crystal, space group, method, result
BaCrF5, P212121, HSE06, largest magnitude of the magnetisation integrated over one Cr-centred atomic sphere 2.40 μ_B
Sr3CoRuO6, "C2/c, #15", HSE06, largest magnitude of the magnetisation integrated over one Co-centred atomic sphere 2.63 μ_B; largest magnitude of the magnetisation integrated over one Ru-centred atomic sphere 1.14 μ_B; largest magnitude of the magnetisation integrated over one O-centred atomic sphere 0.16 μ_B
Ba2AgPtO6, "I4/m, #87", HSE06, largest magnitude of the magnetisation integrated over one Pt-centred atomic sphere 0.71 μ_B; largest magnitude of the magnetisation integrated over one Ag-centred atomic sphere 0.46 μ_B; largest magnitude of the magnetisation integrated over one O-centred atomic sphere 0.26 μ_B
Zn2CrV3O8, "R-3, #148", HSE06, largest magnitude of the magnetisation integrated over one Cr-centred atomic sphere 2.44 μ_B; largest magnitude of the magnetisation integrated over one V-centred atomic sphere 1.53 μ_B
KCaMoCl6, "P-31c, #163", HSE06, largest magnitude of the magnetisation integrated over one Mo-centred atomic sphere 2.13 μ_B
FeGaF5, Immm, HSE06, largest magnitude of the magnetisation integrated over one Fe-centred atomic sphere 3.42 μ_B
4Hc-TaSe2, -, HSE06, largest magnitude of the magnetisation integrated over one Ta-centred atomic sphere 0.44 μ_B
La3MoO7, "P212121, #19", HSE06, largest magnitude of the magnetisation integrated over one Mo-centred atomic sphere 0.47 μ_B
Fe2InSnO6, "P1, #1", HSE06, largest magnitude of the magnetisation integrated over one Fe-centred atomic sphere 4.00 μ_B
MoF5, "C2/c, #15", HSE06, largest magnitude of the magnetisation integrated over one Mo-centred atomic sphere 0.50 μ_B
Cs3PbMn2Cl9, P-3m1, HSE06, largest magnitude of the magnetisation integrated over one Mn-centred atomic sphere 4.47 μ_B
Rb2KCeBr6, "P21/c, #14", HSE06, largest magnitude of the magnetisation integrated over one Ce-centred atomic sphere 0.99 μ_B
pyrochlore Bi2Rh2O7, -, HSE06, largest magnitude of the magnetisation integrated over one Rh-centred atomic sphere 0.19 μ_B
AgFe(SeO3)2, "Pna21, #33", HSE06, largest magnitude of the magnetisation integrated over one Fe-centred atomic sphere 4.06 μ_B
Ca2IrO4, "Pbca, #61", HSE06, largest magnitude of the magnetisation integrated over one Ir-centred atomic sphere 0.46 μ_B; largest magnitude of the magnetisation integrated over one O-centred atomic sphere 0.11 μ_B
Tl2NiBr6, "Fm-3m, #225", HSE06, largest magnitude of the magnetisation integrated over one Ni-centred atomic sphere 0.79 μ_B
ScTiO, "P4/nmm, #129", HSE06, largest magnitude of the magnetisation integrated over one Ti-centred atomic sphere 0.75 μ_B
Rb2YMg3F12, "R-3m, #166", HSE06, largest magnitude of the magnetisation integrated over one F-centred atomic sphere 0.16 μ_B
Na2LiMoCl6, "R3, #146", HSE06, largest magnitude of the magnetisation integrated over one Mo-centred atomic sphere 2.13 μ_B
KCuZrF7, "Cmcm, #63", HSE06, largest magnitude of the magnetisation integrated over one Cu-centred atomic sphere 0.82 μ_B
ordered Li2Ge0.5Si0.5VO5, "P-4m2, #115", HSE06, largest magnitude of the magnetisation integrated over one V-centred atomic sphere 0.71 μ_B
SrCo4As12, "Im-3, #204", HSE06, largest magnitude of the magnetisation integrated over one Co-centred atomic sphere 0.85 μ_B
Ag(NO3)2, "C2/c, #15", HSE06, largest magnitude of the magnetisation integrated over one Ag-centred atomic sphere 0.50 μ_B
Ca2Mg2NiAs3, "P63/mmc, #194", HSE06, largest magnitude of the magnetisation integrated over one Ni-centred atomic sphere 0.53 μ_B